Relaxed structures from a DFT study of the reaction O-WCl3(OH)* + H2O → O-WCl2(OH)2* + HCl (co-reactant's ligand exchange; following O-H* + WCl5 → O-WCl4* + HCl and then O-WCl4* + H2O → O-WCl3(OH)* + HCl; the grafted W is bonded to one O and one OH of the surface) on α-cristobalite SiO2(101) with 4.9 single silanols per nm²

They can include metastable forms and reference structures, such as a clean host or a free molecule. Learned potentials proposed many of the starting structures, and made any amorphous part.

A slab (Cl2H17O66Si32W, net moment 1 μB), relaxed in r2SCAN+rVV10 with the first 40 atoms held:
118
Lattice="12.8567 0 0 -2.0524 12.6918 0 0 0 25" pbc="T T F"
H 7.08 2.814 6
H 3.353 5.987 6
H -0.375 9.16 6
H 8.755 12.333 6
H 1.73 0.184 6.474
H 10.859 3.357 6.474
H 7.132 6.53 6.474
H 3.405 9.703 6.474
O 5.86 1.102 7.332
O 2.133 4.275 7.332
O 11.262 7.448 7.332
O 7.535 10.621 7.332
Si 6.589 2.542 7.355
Si 2.862 5.715 7.355
Si -0.866 8.888 7.355
Si 8.264 12.061 7.355
Si 2.254 0.294 7.843
O 9.266 0.518 7.774
Si 11.383 3.467 7.843
O 5.539 3.691 7.774
Si 7.656 6.64 7.843
O 1.812 6.864 7.774
Si 3.929 9.813 7.843
O 10.942 10.037 7.774
O 0 2.816 7.898
O 9.129 5.989 7.898
O 5.402 9.162 7.898
O 1.675 12.335 7.898
Si 5.232 0.017 8.345
O 2.383 1.84 8.29
Si 1.505 3.19 8.345
O 11.512 5.013 8.29
Si 10.634 6.363 8.345
O 7.785 8.186 8.29
Si 6.907 9.536 8.345
O 4.058 11.358 8.29
O 7.806 2.577 8.414
O 4.078 5.75 8.414
O 0.351 8.923 8.414
O 9.48 12.096 8.414
Si 1.649 8.061 8.845
Si 9.106 1.719 8.853
O 10.407 2.675 8.866
Si 5.376 4.892 8.855
O 6.68 5.846 8.864
O 2.95 9.022 8.865
Si 10.785 11.238 8.853
O -0.775 12.2 8.862
O 5.236 0.691 9.814
O 1.518 3.847 9.814
O 10.624 7.002 9.827
O 6.931 10.175 9.827
O 1.44 7.448 10.322
O 8.927 1.133 10.352
O 5.178 4.317 10.352
O 10.653 10.65 10.353
O 1.748 11.732 11.228
Si 4.566 0.467 11.258
O 0.061 2.217 11.257
Si 0.848 3.632 11.262
O 9.211 5.37 11.316
Si 9.985 6.793 11.295
O 5.52 8.491 11.26
Si 6.295 9.907 11.281
O -0.16 4.845 11.595
O 8.979 8.01 11.639
O 5.244 11.104 11.614
O 3.562 1.657 11.652
Si 1.956 7.667 11.838
Si 9.429 1.355 11.879
Si 5.677 4.522 11.882
Si -1.733 10.901 11.885
O 3.422 7.034 12.047
O 10.894 0.744 12.137
O 7.141 3.88 12.091
O 2.112 9.252 12.126
O -0.261 10.295 12.195
O -1.612 12.477 12.202
O 9.519 2.916 12.251
O 5.813 6.083 12.262
Si 1.307 10.622 12.32
O 5.767 0.458 12.355
Si 12.442 1.142 12.379
O 2.021 3.668 12.371
Si 8.672 4.288 12.401
O 11.173 6.836 12.388
Si 4.952 7.443 12.367
O 7.448 9.973 12.407
Si 5.03 12.289 12.673
O 8.371 0.545 12.827
Si 3.322 2.806 12.787
Si -0.377 5.963 12.754
O 0.912 6.942 12.83
Si 8.798 9.145 12.792
O 10.058 10.154 12.833
O 4.633 3.753 12.851
O 5.171 8.115 13.824
O 1.767 11.259 13.76
O -0.191 1.771 13.859
O 8.785 4.884 13.901
H 0.713 1.744 14.204
O 2.921 2.17 14.214
H 9.666 5.075 14.246
O -0.728 5.265 14.175
O 4.631 11.614 14.155
O 8.665 8.516 14.272
H -0.241 4.481 14.442
H 7.916 7.94 14.445
H 4.391 8.304 14.379
H 5.308 11.075 14.584
H 3.579 1.663 14.734
H 5.679 1.05 15.043
O 4.852 0.688 15.385
W 2.639 11.457 15.396
Cl 2.694 9.015 15.472
O 3.942 11.286 16.736
Cl 0.784 11.576 16.67
H 4.202 10.423 17.074

A slab (Cl2H17O66Si32W, net moment 1 μB), relaxed in r2SCAN+rVV10 with the first 40 atoms held:
118
Lattice="12.8567 0 0 -2.0524 12.6918 0 0 0 25" pbc="T T F"
H 7.08 2.814 6
H 3.353 5.987 6
H -0.375 9.16 6
H 8.755 12.333 6
H 1.73 0.184 6.474
H 10.859 3.357 6.474
H 7.132 6.53 6.474
H 3.405 9.703 6.474
O 5.86 1.102 7.332
O 2.133 4.275 7.332
O 11.262 7.448 7.332
O 7.535 10.621 7.332
Si 6.589 2.542 7.355
Si 2.862 5.715 7.355
Si -0.866 8.888 7.355
Si 8.264 12.061 7.355
Si 2.254 0.294 7.843
O 9.266 0.518 7.774
Si 11.383 3.467 7.843
O 5.539 3.691 7.774
Si 7.656 6.64 7.843
O 1.812 6.864 7.774
Si 3.929 9.813 7.843
O 10.942 10.037 7.774
O 0 2.816 7.898
O 9.129 5.989 7.898
O 5.402 9.162 7.898
O 1.675 12.335 7.898
Si 5.232 0.017 8.345
O 2.383 1.84 8.29
Si 1.505 3.19 8.345
O 11.512 5.013 8.29
Si 10.634 6.363 8.345
O 7.785 8.186 8.29
Si 6.907 9.536 8.345
O 4.058 11.358 8.29
O 7.806 2.577 8.414
O 4.078 5.75 8.414
O 0.351 8.923 8.414
O 9.48 12.096 8.414
Si 10.771 11.235 8.844
Si 9.105 1.719 8.852
O 10.409 2.672 8.865
Si 5.381 4.896 8.851
O 6.682 5.851 8.862
Si 1.651 8.067 8.855
O 2.954 9.022 8.863
O -0.776 12.185 8.869
O 5.243 0.641 9.84
O 1.522 3.783 9.848
O 10.671 7.006 9.822
O 6.959 10.193 9.814
O 10.491 10.627 10.312
O 8.909 1.142 10.35
O 5.213 4.341 10.355
O 1.474 7.512 10.363
O 9.297 5.269 11.222
O 5.517 8.484 11.176
Si 6.3 9.897 11.245
O 1.74 11.67 11.237
Si 4.589 0.389 11.296
O 0.095 2.133 11.335
Si 0.901 3.54 11.318
Si 10.028 6.713 11.267
O 8.966 7.876 11.623
O 5.262 11.08 11.603
O 3.607 1.602 11.691
O -0.11 4.756 11.654
Si 11.042 10.773 11.82
Si 9.422 1.311 11.878
Si 5.715 4.552 11.882
Si 1.959 7.714 11.898
O -0.344 10.117 11.899
O 10.886 0.669 12.075
O 7.187 3.933 12.105
O 3.443 7.121 12.122
O -1.652 12.326 12.226
O 9.54 2.863 12.299
O 5.831 6.116 12.281
Si 4.99 7.488 12.349
O 2.054 9.278 12.306
Si 1.137 10.609 12.305
O 5.767 0.349 12.415
Si 12.434 1.016 12.389
O 2.07 3.56 12.431
Si 8.739 4.263 12.372
O 11.193 6.758 12.387
O 7.452 9.905 12.378
Si 5.057 12.215 12.727
O 8.371 0.518 12.827
Si 3.427 2.757 12.828
O 4.67 3.787 12.828
Si -0.342 5.909 12.768
O 0.935 6.894 12.84
Si 8.752 9.017 12.753
O 10.041 9.991 12.824
O 1.128 11.376 13.729
O 8.957 4.971 13.824
O 5.218 8.253 13.78
O -0.184 1.572 13.898
H 9.852 4.913 14.187
O -0.708 5.247 14.21
H 6.104 8.155 14.16
O 8.377 8.326 14.178
H 5.017 10.481 14.152
O 4.826 11.433 14.171
O 3.368 2.174 14.321
H 8.748 7.455 14.361
H 0.371 1.006 14.452
H -0.155 4.53 14.534
H 2.765 1.461 14.578
H 3.696 11.637 15.159
O 1.967 0.089 15.496
Cl 0.629 9.106 15.503
W 1.175 11.311 15.645
O 2.916 11.666 15.826
H 1.677 0.355 16.381
Cl 0.561 11.322 17.891
